DFT results

With r2SCAN+rVV10, we obtain for one W adatom on 0.25 ML I/Cu(100) (remark: the added element's arrangement is assumed) a d_min(adatom–Cu) at the lowest-energy adsorption site of 2.64 Å, a vertical adatom height in the most favourable adsorption site, referenced to the clean surface's outermost atom of -0.12 Å, a Bader charge at the most stable site of 0.85 e and an abs(ms) of the adatom from Hirshfeld partitioning, lowest-energy adsorption site of 2.03 Bohr magnetons.